Computed values

## hexagonal LiC (P6_3/mmc)
DFT-PBEsol results
crystal density: 1.436 g/cm3
nearest-neighbor distance averaged over all atoms: 1.960 Å
a-axis lattice constant: 3.593 Å
c-axis lattice parameter: 3.920 Å
d_min(Li–any atom): 1.960 Å
experimental value: LiC (orthorhombic, Immm): density = 1.3 g/cm³

## cubic Mo6RuNi (Pm-3), uniaxial [001] strain of -1.5%
DFT-PBEsol results
crystal density: 10.53 g/cm3
nearest-neighbor distance averaged over all atoms: 2.499 Å
shortest Mo–X distance (X in the first shell): 2.401 Å
first-shell Mo bond distance (max.): 2.996 Å
mean transverse strain ε_trans: 0.386 %

## tetragonal ordered InSb0.5As0.5 (P-4m2)
DFT-PBE results
remark: doubtful
crystal density: 5.362 g/cm3

## CdHgSeTe (R3m)
DFT-PBE results
crystal density: 6.444 g/cm3
nearest-neighbor distance averaged over all atoms: 2.739 Å
a-axis lattice constant: 4.564 Å
c-axis lattice parameter: 22.26 Å
d_min(Hg–any atom): 2.766 Å

## tetragonal CdMnO3 (I4/mcm)
DFT-PBE results
crystal density: 6.761 g/cm3
nearest-neighbor distance averaged over all atoms: 1.993 Å
a-axis lattice constant: 5.310 Å
c-axis lattice parameter: 7.503 Å
average of the 8 shortest interatomic distances from the Cd site: 2.491 Å

## monoclinic ordered Al0.5In0.5N (P2/m), P2/m ordering, 56% unlike pairs
DFT-PBEsol results
crystal density: 6.723 g/cm3
nearest-neighbor distance averaged over all atoms: 2.130 Å
a-axis lattice constant: 5.410 Å
b-axis length: 3.078 Å
c-axis lattice parameter: 7.556 Å
∠(a, c) of the conventional cell: 90.12 degrees

## Hf2ZrNbO8 (Pmm2)
DFT-PBE results
crystal density: 8.280 g/cm3
nearest-neighbor distance averaged over all atoms: 2.061 Å
a-axis lattice constant: 3.592 Å
b-axis length: 3.592 Å
c-axis lattice parameter: 10.40 Å
average of the 4 shortest interatomic distances from the Nb site: 2.045 Å

## monoclinic YSc6GaN8 (C2/m)
DFT-PBE results
crystal density: 4.756 g/cm3
nearest-neighbor distance averaged over all atoms: 2.200 Å
a-axis lattice constant: 10.20 Å
b-axis length: 4.582 Å
c-axis lattice parameter: 8.993 Å
∠(a, c) of the conventional cell: 116.2 degrees

## hexagonal ordered W0.5Mo0.5N (P-6m2), P-6m2 ordering, 6% unlike pairs
DFT-PBEsol results
crystal density: 12.92 g/cm3
nearest-neighbor distance averaged over all atoms: 2.160 Å
a-axis lattice constant: 2.835 Å
c-axis lattice parameter: 22.74 Å

## CoFe (C2/m)
DFT-PBE results
crystal density: 8.360 g/cm3
nearest-neighbor distance averaged over all atoms: 2.434 Å
a-axis lattice constant: 4.916 Å
b-axis length: 8.033 Å
c-axis lattice parameter: 4.894 Å
∠(a, c) of the conventional cell: 109.3 degrees
experimental value: CoFe (wairauite, Pm-3m): density = 8.23 g/cm³ (calculated from X-ray cell)

## cubic Na3Au (Fm-3m)
DFT-PBEsol results
crystal density: 4.679 g/cm3
nearest-neighbor distance averaged over all atoms: 3.129 Å
a-axis lattice constant: 7.227 Å
average of the 8 shortest interatomic distances from the Au site: 3.129 Å

## orthorhombic CsTlIF2 (Imm2)
DFT-PBE results
crystal density: 4.974 g/cm3
nearest-neighbor distance averaged over all atoms: 2.585 Å
a-axis lattice constant: 8.716 Å
b-axis length: 9.728 Å
c-axis lattice parameter: 7.909 Å
I-site bond distance averaged over the first neighbor shell: 2.951 Å